Calculated properties

tetragonal NiRuZrSi₂ in I-4m2 was studied in SevenNet-0 (machine-learned potential), where its elastic tensor component C44 equals 42.57 GPa, its Poisson's ratio from the Hill-averaged bulk and shear moduli equals 0.386, its longitudinal wave velocity of the polycrystalline aggregate equals 5.749 km s⁻¹, its speed of sound (shear waves, polycrystal) equals 2.476 km s⁻¹ and its ΘD (elastic) equals 339.1 K.

BeHgS2 in Cm was studied in DFT (r2SCAN), where its cell parameter a equals 12.43 Å, its unit cell dimension b equals 3.705 Å, its unit cell dimension c equals 6.780 Å, its mass density equals 5.881 g cm⁻³, its average nearest-neighbor distance equals 2.216 Å and its β (conventional cell) equals 98.12 °.

trigonal CdLiKS₂ in P3m1 was studied in PET-MAD-S 1.6 (machine-learned potential), where its cell volume per atom equals 23.3 A^3/atom.

Within DFT (LDA), alpha-cristobalite SiO2 in P41212 is found to have a theoretical band gap Eg of 5.58 eV. In experiments on SiO2 (hexagonal, P3121), the band gap is 8.9 eV (direct).

tetragonal MnLaBaO₄ in I4mm was studied in DFT (r2SCAN), where its softest optical mode frequency at q = 0 (negative if unstable) equals 89.53 cm^-1.

orthorhombic FeLiSeS in I2₁2₁2₁ was studied in AM05 (remark: not the ground state; doubtful), where its theoretical band gap Eg equals 0.00 eV.

Within mBEEF, trigonal B₄P₂AsSb in P3m1 is found to have a cell volume per atom of 13.6 A^3/atom.

Within DFT (PBEsol), Y2Sc6C in Fm-3m is found to have an E_form of -0.06 eV per atom.

Within rev-vdW-DF2, rhombohedral Bi₂CaSrO₆ in R3 (-2.25% isotropic strain within the (10-10) plane) is found to have a strain energy per atom of 6.638 meV/atom and an average in-plane normal stress (+ tensile, − compressive) of -3.028 GPa.

trigonal VMoCr₂N₄ in P3m1 was studied in RPA@PBEsol (remark: doubtful: it includes the strain energy of another functional's geometry), where its E_form equals -0.59 eV per atom.

Within DFT (PBEsol), orthorhombic InPt₂Zn in Pmm2 is found to have an E_form of -0.43 eV per atom.

triclinic ordered Al₀.₇₅Ga₀.₂₅O in P1 (-1.2% uniaxial deformation along [001]) was studied in GW (G0W0 from HSE06), where its theoretical minimum direct band gap equals 4.892 eV.

tetragonal AlB₂N₃ in P-4m2 (at p = 4.5 GPa) was studied in DFT (PBEsol) (remark: without LO-TO splitting), where its ω_max(Γ) equals 1166 cm^-1.

Within hybrid DFT (HSE06), hexagonal NiRh₂Mo₃ in P-6m2 is found to have a softest optical mode frequency at q = 0 (negative if unstable) of 68.94 cm^-1.

rhombohedral In₂B₅N₆P in R3m (in the Ga₂B₅N₆P lattice) was studied in PET-MAD-S 1.6 (machine-learned potential) (remark: without LO-TO splitting), where its ω_max(Γ) equals 1424 cm^-1.

orthorhombic BiRbFr₂H₃F₃ in Fmm2 was studied in HSE12 (remark: doubtful: the cell and its end members may not have kept one structure), where its energy of mixing ΔE_mix (reference states: Fr₂RbBiF₆ and Fr₂RbBiH₆, both in space group Fm-3m) equals 6.977 meV/atom.

Within LAK, Ta2W3Ti4 in P-3m1 (remark: doubtful: it includes the strain energy of another functional's geometry) is found to have an E_form of 0.13 eV per atom.

L12 PbPt₃ in Pm-3m was studied in hybrid DFT (HSE06), where its softest optical mode frequency at q = 0 (negative if unstable) equals 84.37 cm^-1.

Na2Ag2Br3I in P4/mmm was studied in DFT (LDA) (remark: doubtful: the gap is so narrow that the bands may be inverted), where its hole conductivity effective mass (directional harmonic mean) equals 0.386 m0.

Within DFT (r2SCAN), tetragonal InLa₂CaS in P4/mmm is found to have a softest optical mode frequency at q = 0 (negative if unstable) of 47.09 cm^-1.

Within DFT (r2SCAN), rhombohedral Al₂MgB₂O₇ in R32 is found to have a softest optical mode frequency at q = 0 (negative if unstable) of 55.31 cm^-1, an average lattice thermal conductivity at room temperature of 6.856 W/(m K), a lattice thermal conductivity κ⊥ (normal to c) at room temperature of 6.296 W/(m K), a c-axis component of the lattice thermal conductivity tensor at room temperature of 7.978 W/(m K) and a lattice thermal conductivity (κxx + κyy + κzz)/3 at room temperature with one isotope per element of 6.878 W/(m K).

Cu2GaAlO4 in P-3m1 was studied in DFT (PBEsol), where its static refractive index n(0) averaged over directions equals 2.406 and its double refraction (ne − no) equals -0.320.

trigonal AcF₂I in P-3m1 (-2.4% uniaxial deformation along [1-100]) was studied in HSE06+D3(BJ), where its cell volume per atom equals 23.0 A^3/atom.

orthorhombic W₂Pt₂TiHf in Imm2 was studied in optB86b-vdW, where its average DOS within approximately ±0.2 eV of the Fermi level equals 1.060 states/eV per atom.